According to DFT-PBEsol, monoclinic Cd3SeTe2 (C2) (using the Hg3SeTe2 cell parameters) has a bulk modulus of 49 GPa.

According to DFT-PBEsol, monoclinic BaSr2CdTe4 (P2/m) has a volume of 35.7 Å³ per atom.

According to DFT-r2SCAN, orthorhombic SrRuS3 (Pnma) (remark: doubtful; without LO-TO splitting) has a highest zone-center phonon frequency of 375 cm⁻¹.

At the DFT-HSE06 level, monoclinic LuScNb2Si2 (P21/m) shows a density of states within about 0.4 eV of the Fermi level of 0.591 states/eV per atom.

According to DFT-HSE06, rhombohedral InAl6Sb7 (R3) (using the InGa6Sb7 cell parameters) has a theoretical smallest direct gap of 2.061 eV and a hole mass (harmonic mean over directions) of 0.188 m_e.

At the PET-OMat-S (machine-learned potential) level, orthorhombic Nb2Ir5Mn (Amm2) shows a formation energy of -0.52 eV per atom.

At the HSE06+D3 level, trigonal Ga7AlS8 (P3m1) (+1% biaxial strain parallel to (0001)) shows a strain normal to the (0001) plane of -0.480 %.

At the rev-vdW-DF2 level, SiH8 (I-4m2) (at 1 GPa) shows a theoretical smallest direct gap of 6.941 eV.

At the PET-OMat-S (machine-learned potential) level, rhombohedral Y4Zn3Ga (R-3m) (ε_[1-100] = +3.6%, uniaxial) shows a volume of 23.3 Å³ per atom.

At the DFT-HSE06 level, Ta4Os2NiPdSn4 (I-4) shows a mean electron effective mass of 0.59 electron masses.

At the DFT-HSE06 level, monoclinic BiCrCl6 (C2) (↑↑↓ spin order) shows a net magnetic moment of 0.12 μB per atom.

At the DFT-PBEsol level, orthorhombic NbAu (Pnma) shows a lowest optical phonon at the zone centre (negative if imaginary) of 30.28 cm⁻¹.